Simulation summary

## van der Waals bilayer of WSSe in AbA BcB registry with the Se sides of its two Se-W-S layers facing each other, vertical pressure P<sub>z</sub> = 2 GPa, site labels in bottom-up order, uppercase anions
HSE06 on r2SCAN+rVV10 geometries results
remark: not checked against measurements
computed bandgap: 1.90 eV

## wurtzite Al0.75Sc0.25N with Hf on 4.17% of the cation sites and C on 4.17% of the anion sites, stress-free, one quasi-random Al34Sc12Hf2C2N46 cell, uniform polarization reversal through the layered hexagonal structure
HSE06 on r2SCAN+rVV10 geometries results
computed bandgap (at the transition state): 2.61 eV

## cation-deficient wurtzite Al<sub>0.75</sub>Sc<sub>0.25</sub>N with 2.08% of cation sites vacant to compensate Zr on 6.25% of cation sites, film orientation (0001), biaxial strain -2%, one Al<sub>32</sub>Sc<sub>12</sub>Zr<sub>3</sub>N<sub>48</sub> SQS, switching path: uniform, via layered hexagonal
HSE06 on r2SCAN+rVV10 geometries results
computed bandgap (at the transition state): 2.75 eV

## Pca2₁ Hf<sub>0.25</sub>Zr<sub>0.75</sub>O<sub>2</sub> with 6.25% Ba on cation sites, compensated by vacancies on 3.12% of O sites, cell relaxed to zero stress, single Zr<sub>23</sub>Hf<sub>7</sub>Ba<sub>2</sub>O<sub>62</sub> SQS, lowest-energy polarization inversion path found with no imposed uniformity, 32 f.u.
HSE06 on r2SCAN+rVV10 geometries results
computed bandgap (at the transition state): 5.36 eV

## Sr-doped tetragonal (P42/nmc) Hf<sub>0.5</sub>Zr<sub>0.5</sub>O<sub>2</sub> with Sr on 3.12% of cation sites and compensating vacancies on 1.56% of O sites, epitaxially strained to the (001) plane of the polar phase at -1% biaxial strain, in its own lowest-energy orientation, single Zr<sub>16</sub>Hf<sub>15</sub>SrO<sub>63</sub> SQS
HSE06 on r2SCAN+rVV10 geometries results
remark: not checked against measurements
computed bandgap (counting any defect levels): 5.67 eV

## Pca2₁ ZrO<sub>2</sub> with 6.25% La on cation sites, compensated by vacancies on 1.56% of O sites, epitaxially strained to the (111) plane of the polar phase at 0% biaxial strain, in its own lowest-energy orientation, single Zr<sub>30</sub>La<sub>2</sub>O<sub>63</sub> SQS
HSE06 on r2SCAN+rVV10 geometries results
remark: not checked against measurements
computed bandgap (counting any defect levels): 4.91 eV

## cation-deficient wurtzite AlN with 2.08% of cation sites vacant to compensate Si on 6.25% of cation sites, film orientation (0001), biaxial strain -3%, one Al<sub>44</sub>Si<sub>3</sub>N<sub>48</sub> SQS, switching path: uniform, via layered hexagonal
HSE06 on r2SCAN+rVV10 geometries results
computed bandgap (at the transition state): 4.76 eV

## (Ca, Ge)-codoped w-GaN with Ca on 4.17% and Ge on 4.17% of cation sites, fully relaxed, single Ga<sub>44</sub>Ca<sub>2</sub>Ge<sub>2</sub>N<sub>48</sub> SQS
HSE06 on r2SCAN+rVV10 geometries results
remark: this method missed its lab check
computed bandgap (counting any defect levels): 3.10 eV

## rock-salt Al<sub>0.75</sub>Sc<sub>0.25</sub>N co-doped with 8.33 at.% Ca and 8.33 at.% Ti (cation basis), fully relaxed, single Al<sub>28</sub>Sc<sub>12</sub>Ti<sub>4</sub>Ca<sub>4</sub>N<sub>48</sub> SQS
HSE06 on r2SCAN+rVV10 geometries results
remark: this method missed its lab check
computed bandgap (counting any defect levels): 1.24 eV

## zinc blende GaN with Sr on 25% of the cation sites and Ge on 25% of the cation sites, stress-free, one quasi-random Ga24Sr12Ge12N48 cell
LDA results
remark: the same calculation in HSE06 missed its lab check
computed bandgap (counting any defect levels): 0.19 eV

## polar o-phase HfO<sub>2</sub> (Pca21, No. 29) with S at an anion-site fraction of 1.56%, polar–spacer layer exchange pathway, uniform ferroelectric switching in a Hf<sub>32</sub>O<sub>63</sub>S supercell at zero stress
HSE06 on r2SCAN+rVV10 geometries results
computed bandgap (at the transition state): 5.47 eV

## Zn<sub>0.67</sub>Mg<sub>0.33</sub>O with 4.17% cation-site La doping compensated by 2.08% cation-site vacancies in the layered-hexagonal (h-BN-type) phase, layers held planar, fully relaxed, single Zn<sub>29</sub>Mg<sub>16</sub>La<sub>2</sub>O<sub>48</sub> SQS
HSE06 on r2SCAN+rVV10 geometries results
remark: this method missed its lab check
computed bandgap (counting any defect levels): 3.23 eV

## Sc-substituted Pbca HfO<sub>2</sub> (antipolar orthorhombic), Sc/(all cations) = 12.5%, compensating O vacancy site fraction = 3.12%, epitaxially strained to the (111) plane of the polar phase at +2% biaxial strain, in its own lowest-energy orientation, single Hf<sub>28</sub>Sc<sub>4</sub>O<sub>62</sub> SQS
HSE06 on r2SCAN+rVV10 geometries results
remark: not checked against measurements
computed bandgap (counting any defect levels): 5.42 eV

## m-ZrO<sub>2</sub> (space group P21/c) with Al substituting 12.5% of the cations, 3.12% of the O sites vacant for charge compensation and the dopants clustered on adjacent sites, Zr<sub>28</sub>Al<sub>4</sub>O<sub>62</sub> periodic cell, no epitaxial constraint, relaxed lattice
HSE06 on r2SCAN+rVV10 geometries results
remark: not checked against measurements
computed bandgap (counting any defect levels): 5.11 eV

## P21/c monoclinic phase of HfO<sub>2</sub> with Lu dopants at 6.25% of cation sites and charge-neutralizing O vacancies at 1.56% of sites, epitaxially strained to the (111) plane of the polar phase at +2% biaxial strain, in its own lowest-energy orientation, single Hf<sub>30</sub>Lu<sub>2</sub>O<sub>63</sub> SQS
r2SCAN+rVV10 results
remark: not checked against measurements
computed bandgap (counting any defect levels): 3.99 eV

## rock-salt Al<sub>0.75</sub>Sc<sub>0.25</sub>N co-doped with 8.33 at.% Ca and 8.33 at.% Hf (cation basis), fully relaxed, single Al<sub>28</sub>Sc<sub>12</sub>Hf<sub>4</sub>Ca<sub>4</sub>N<sub>48</sub> SQS
HSE06 on r2SCAN+rVV10 geometries results
remark: this method missed its lab check
computed bandgap (counting any defect levels): 1.78 eV